When BaSr$_{2}$Mg$_{3}$O$_{6}$ (C2, no. 5) is calculated with PBEsol, the mean electron mass is 0.39 electron masses.

When the Ti$_{6}$BP$_{2}$(10$\bar{1}$0) surface (P$\bar{6}$2m, no. 189) (11.3 Å film) is calculated with PBEsol, the surface energy is 2.52 J/m².

We ran TM on Ta substituting for Ti in TiWCoPt (Pmmm) (1 in 8) and found that its density of states within about 0.4 eV of the Fermi level is 0.840 states/eV per atom.

When Zn$_{4}$Cd$_{2}$SnO$_{8}$ (I4/mmm, no. 139) is calculated with AM05, the calculated band gap is 0.00 eV.

We ran PBEsol on a neutral N vacancy defect (VN) in LaPdGaN (P4/nmm, no. 129) (32-atom cell) and found that its density of states within about 0.4 eV of the Fermi level is 0.396 states/eV per atom.

When the Fe$_{2}$CoGe(110) surface (F$\bar{4}$3m, no. 216) (8.0 Å film) is calculated with r²SCAN+rVV10, the density of states within about 0.2 eV of the Fermi level is 0.667 states/eV per atom, the spin polarisation near the Fermi level is -43.68 % and the largest spin moment on one atom is 3.014 μB.

We ran SevenNet-l3i5 (machine-learned potential) on an In substitutional on Mg (InMg) (site 3 of 3) in Mg$_{2}$ZrPt$_{3}$ (P$\bar{3}$m1, no. 164) (1 in 12) and found that its substitution energy is 0.24 eV.

We ran MACE-MPA-0 (machine-learned potential) on the lanthanum ytterbium oxide(100) surface (Pnma, no. 62) (9.0 Å film) and found that its surface energy is 0.72 J/m².

We ran PBEsol+D3 on GaB$_{3}$P$_{4}$ (Amm2, no. 38) and found that its density of states within about 0.4 eV of the Fermi level is 0.030 states/eV per atom.

When Pb substituting for Ir in Sc6IrTe2 (P31m) (1 in 6) is calculated with HSE06, the density of states within about 0.4 eV of the Fermi level is 0.719 states/eV per atom.

When a (010) film of BaRh2In5 (about 8 Å thick (on the ordered crystal's own axes), with Ga for the outermost In) is calculated with r2SCAN, the density of states within about 0.2 eV of the Fermi level is 0.464 states/eV per atom.

We ran PBEsol+DMFT on FeGa (R$\bar{3}$m, no. 166) and found that its largest lasting moment of a d shell in the paramagnet is 1.641 μB and its largest instantaneous moment of a d shell is 2.244 μB.

When a neutral Al antisite on the Ga site (AlGa) in GaAl$_{5}$Sb$_{6}$ (Pmm2, no. 25) (48-atom cell, from the pure elements) is calculated with MACE-MPA-0 (machine-learned potential), the defect formation energy is 0.00 eV.

When the BaAuZn$_{2}$Si(100) surface (I4mm, no. 107) (4.4 Å film) is calculated with HSE06 (remark: doubtful), the density of states within about 0.2 eV of the Fermi level is 0.329 states/eV per atom.

We ran r2SCAN on the K$_{2}$CdGeO$_{4}$(100) surface (I$\bar{4}$, no. 82) (14.7 Å film) and found that its mean distance to the nearest neighbour is 2.032 Å, its distance between the film's outermost nuclei is 13.44 Å and its shortest distance between two atoms is 1.707 Å.

When the (001) surface of Co2Ni (I41/amd) (20.7 Å film) is calculated with r2SCAN, the density of states within about 0.2 eV of the Fermi level is 0.840 states/eV per atom, the spin polarisation near the Fermi level is -65.41 % and the largest spin moment on one atom is 2.034 μB.

When the Ni$_{2}$Cu(101) surface (I4$_{1}$/amd, no. 141) (10.3 Å film) is calculated with vdW-DF2, the work function is 4.52 eV.

When the Ag$_{5}$Se$_{2}$S(100) surface (Imm2, no. 44) (10.9 Å film) is calculated with r2SCAN (remark: doubtful: it includes the strain energy of another functional's geometry), the surface energy is 0.26 J/m².

When the ordered In$_{0.25}$Al$_{0.75}$Sb(010) surface (Cm, no. 8) (11.1 Å film) is calculated with TASK, the electron affinity is 3.75 eV.

We ran LDA on the RuRh$_{4}$Al$_{5}$(110) surface (P4/mmm, no. 123) (8.4 Å film) and found that its density of states within about 0.2 eV of the Fermi level is 0.547 states/eV per atom.

When a slab cut parallel to the (111) plane of potassium hexachlorotechnetate (about 11 Å thick) is calculated with HSE06, the calculated band gap is 0.00 eV.

When a La substitutional on Ba (LaBa) in BaPtCu (P$\bar{6}$m2, no. 187) (1 in 8) is calculated with r²SCAN+D3(BJ)-ATM, the density of states within about 0.4 eV of the Fermi level is 0.395 states/eV per atom.

When SrYF$_{5}$ (C2/m, no. 12) is calculated with r2SCAN, the calculated band gap is 7.14 eV.

We ran r2SCAN on a P substitutional on S (PS) (5-fold site) in LaAuS$_{2}$ (Pbcm, no. 57) (1 in 16) and found that its net spin moment of the cell is 1 μB and its largest spin moment on one atom is 0.247 μB.

When the Pd$_{3}$CuGa$_{2}$(010) surface (Ibam, no. 72) (19.7 Å film) is calculated with HSE12s (remark: doubtful: it includes the strain energy of another functional's geometry), the surface energy is 1.10 J/m².

We ran PBEsol+D3 on Ga$_{6}$PSb$_{5}$ (Pmm2, no. 25) and found that its calculated gap between filled and empty levels is 0.000 eV.

We ran r2SCAN on Ti$_{3}$Au$_{3}$Zn$_{3}$Al$_{2}$Ga (P$\bar{1}$, no. 2) and found that its transverse speed of sound in a polycrystal is 2.602 km/s and its elastic Debye temperature is 346.1 K.

We ran PBEsol on a Zn substitutional on Al (ZnAl) in MgCu$_{6}$Al (P$\bar{6}$m2, no. 187) (1 in 6) and found that its density of states within about 0.4 eV of the Fermi level is 0.299 states/eV per atom.

We ran HSE06 on a Fe substitutional on Bi (FeBi) in Ta$_{3}$Bi$_{2}$S$_{6}$ (P6$_{3}$/mcm, no. 193) (1 in 8) and found that its largest spin moment on one atom is 2.574 μB.

We ran MACE-MPA-0 (machine-learned potential) on GaPTe$_{2}$Se$_{2}$ (P1, no. 1) and found that its bulk modulus is 18 GPa.

When a Ni substitutional on Al (NiAl) in monoclinic aluminum niobate (C2/m, no. 12) (1 in 6) is calculated with PBEsol, the lattice constant a is 12.23 Å, the lattice constant b is 3.768 Å, the lattice constant c is 6.454 Å, the mean distance from the doped site to its 6 nearest neighbours is 1.940 Å and the change in volume per atom is 0.291 %.

When a Se substitutional on P (SeP) in Sc$_{8}$P$_{3}$S$_{4}$O (R$\bar{3}$m, no. 166) (1 in 6) is calculated with r2SCAN, the density of states within about 0.4 eV of the Fermi level is 0.421 states/eV per atom.